When GeNbTi(001) (I4/mmm, no. 139) (film 14.2 angstroms in thickness) is calculated with PBEsol, the average DOS within approximately ±0.2 eV of the Fermi level is 0.818 states/eV per atom.
When CoNiSi₂(010) (Pmc2₁, no. 26) (film 11.5 angstroms in thickness) is calculated with PBEsol, the average DOS within approximately ±0.2 eV of the Fermi level is 0.507 states/eV per atom.
We ran PBEsol on Fe₄Mn₂Ni(101̄1) (R3̄m, no. 166) (film 10.5 angstroms in thickness) (remark: doubtful) and found that its average DOS within approximately ±0.2 eV of the Fermi level is 1.333 states/eV per atom, its spin polarization ratio near the Fermi energy is -4.52 % and its largest local spin magnetic moment μ_spin is 2.947 μB.
We ran WC on HfZrAg2 (P4mm) and found that its average DOS within approximately ±0.2 eV of the Fermi level is 0.552 states/eV per atom and its average vF is 4.692 10⁵ m/s.
When HfZnZr₄ (P4/mmm, no. 123) is calculated with optB88-vdW, the average DOS within approximately ±0.2 eV of the Fermi level is 1.315 states/eV per atom.
We ran PBEsol on AuTa(110) (P4/mmm, no. 123) (film 12.2 angstroms in thickness) and found that its average DOS within approximately ±0.2 eV of the Fermi level is 0.867 states/eV per atom.
We ran PBEsol on AlHfNi(101̄0) (P6̄2m, no. 189) (film 5.9 angstroms in thickness) and found that its average DOS within approximately ±0.2 eV of the Fermi level is 0.893 states/eV per atom.
When L12 Fe₃Ni(111) (film 8.0 angstroms in thickness) is calculated with optB86b-vdW, the average DOS within approximately ±0.2 eV of the Fermi level is 1.303 states/eV per atom, the spin polarization ratio near the Fermi energy is -38.23 % and the largest local spin magnetic moment μ_spin is 2.651 μB.
We ran MVS on a two-dimensional structure of 1T-NbTe₂ (P3̄m1, no. 164) (number of layers: 1) and found that its average DOS within approximately ±0.2 eV of the Fermi level is 0.735 states/eV per atom.
We ran vdW-DF3-opt1 on a slab cut parallel to the (100) plane of AlMoSb (ca. 9 Å thick) and found that its average DOS within approximately ±0.2 eV of the Fermi level is 0.801 states/eV per atom.
When Cu₂In₄Sr₃(110) (C2/m, no. 12) (film 8.6 angstroms in thickness) is calculated with r2SCAN (remark: doubtful: the cells may differ in a second way, such as a distortion that only some of them made, so their differences needn't come from the stated change), the average DOS within approximately ±0.2 eV of the Fermi level is 0.724 states/eV per atom.
We ran r2SCAN on the (110) surface of Rh2NiAl3 (P4/mmm) (6.3 Å film) and found that its average DOS within approximately ±0.2 eV of the Fermi level is 0.377 states/eV per atom.
We ran HSE06 on In₃Mg₂Y(100) (Cmmm, no. 65) (film 6.8 angstroms in thickness) (remark: doubtful) and found that its average DOS within approximately ±0.2 eV of the Fermi level is 0.473 states/eV per atom.
When In₂Sc₃Se₆(010) (C2/m, no. 12) (film 5.8 angstroms in thickness) is calculated with LDA, the average DOS within approximately ±0.2 eV of the Fermi level is 0.733 states/eV per atom.
We ran PBEsol on MnNi₅Zn₆(001) (Immm, no. 71) (film 16.9 angstroms in thickness) and found that its average DOS within approximately ±0.2 eV of the Fermi level is 0.457 states/eV per atom, its spin polarization ratio near the Fermi energy is -25.79 % and its largest local spin magnetic moment μ_spin is 3.226 μB.
When BiCdSb(112̄0) (P3m1, no. 156) (film 12.8 angstroms in thickness) is calculated with LDA, the average DOS within approximately ±0.2 eV of the Fermi level is 0.471 states/eV per atom.
When a (010) film of CrPt5 (about 12 Å thick, with Ir for the outermost Pt) is calculated with LDA, the average DOS within approximately ±0.2 eV of the Fermi level is 1.177 states/eV per atom, the spin polarization ratio near the Fermi energy is 26.89 % and the largest local spin magnetic moment μ_spin is 1.482 μB.
When Mg₂SiSnSr(100) (I4mm, no. 107) (film 6.9 angstroms in thickness) is calculated with LDA, the average DOS within approximately ±0.2 eV of the Fermi level is 0.552 states/eV per atom.
We ran r2SCAN on Pt₂Sc₃ (P3̄m1, no. 164) and found that its average DOS within approximately ±0.2 eV of the Fermi level is 0.494 states/eV per atom.
We ran SCAN+rVV10 on BaYPd2Ga2 (P-3m1) and found that its average DOS within approximately ±0.2 eV of the Fermi level is 0.711 states/eV per atom.
When VSn2S2Se4 (Cm) is calculated with r2SCAN+D3(BJ), the average DOS within approximately ±0.2 eV of the Fermi level is 0.289 states/eV per atom, the spin polarization ratio near the Fermi energy is 73.12 % and the largest local spin magnetic moment μ_spin is 1.373 μB.
When the (100) surface of CaZnGa3 (I4mm) (8.3 Å film) is calculated with OFR2, the average DOS within approximately ±0.2 eV of the Fermi level is 0.448 states/eV per atom.
When the (110) surface of Ti4NbRu5 (P4/mmm) (8.7 Å film) is calculated with v2-sregTM, the average DOS within approximately ±0.2 eV of the Fermi level is 0.692 states/eV per atom.
We ran MS0 on BaCu₂Ni(112̄0) (R3m, no. 160) (film 6.3 angstroms in thickness) and found that its average DOS within approximately ±0.2 eV of the Fermi level is 0.555 states/eV per atom.
We ran PBEsol on C₂Nb₅(110) (C2/c, no. 15) (film 10.0 angstroms in thickness) and found that its average DOS within approximately ±0.2 eV of the Fermi level is 0.628 states/eV per atom.
We ran HSE06 on a slab cut parallel to the (001) plane of Al₂NiSc (ca. 13 Å thick) (remark: doubtful: the average over energy may be far from the value at the Fermi level itself, and can even change the other way) and found that its average DOS within approximately ±0.2 eV of the Fermi level is 0.317 states/eV per atom.
When CrHfSi(010) (Pnma, no. 62) (film 3.4 angstroms in thickness) is calculated with r2SCAN, the average DOS within approximately ±0.2 eV of the Fermi level is 0.476 states/eV per atom.
When a slab cut parallel to the (112̄0) plane of AuBaSn (about 12 Å thick, with lead in place of the outermost tin) is calculated with TM, the average DOS within approximately ±0.2 eV of the Fermi level is 0.599 states/eV per atom.
When a (010) film of TiNiCu2 (about 8 Å thick (on the ordered crystal's own axes)) is calculated with PBEsol, the average DOS within approximately ±0.2 eV of the Fermi level is 0.768 states/eV per atom.
We ran PBEsol on a slab cut parallel to the (100) plane of BCPdY (~9 Å thick, indexed on the ordered crystal's axes, outermost Pd replaced by Rh) and found that its average DOS within approximately ±0.2 eV of the Fermi level is 0.317 states/eV per atom.
When a slab cut parallel to the (101̄0) plane of AgCa₂ (ca. 7 Å thick) is calculated with PBEsol, the average DOS within approximately ±0.2 eV of the Fermi level is 0.907 states/eV per atom.
When BaPPd(100) (I4₁md, no. 109) (film 8.7 angstroms in thickness) is calculated with PBEsol, the average DOS within approximately ±0.2 eV of the Fermi level is 0.705 states/eV per atom.